First-principles data

compound; space group; method; mean distance from the S site to its first shell of neighbours [Å]
Cs3Rb5S4; Pm; HSE06; 3.469
AgLaCaS3; P21/m, no. 11; r2SCAN; 2.807
carbon disulphide; C2/c, no. 15; r2SCAN+D3(BJ); 1.552
Au2AsPS8; C2, no. 5; r2SCAN; 2.132
BaGeP2S8; C2/m, no. 12; PBEsol; 2.057
NbLaS4; C2/c, no. 15; PBEsol; 2.396
Ti2CaS5; C2, no. 5; r2SCAN; 2.411
SrBa3Ge2S8; Pm, no. 6; r2SCAN; 2.211
Ba2CaTaS6; C2/m; r2SCAN; 2.430
LiS8; C2/m, no. 12; rVV10; 1.928
AgBS2; C2/m; r2SCAN; 1.946
Nb2S5; C2/c, no. 15; r2SCAN; 2.370